First-principles data

## K2Rh2SeS3 (No. 8)
PBEsol results
enthalpy of formation: -0.80 eV per atom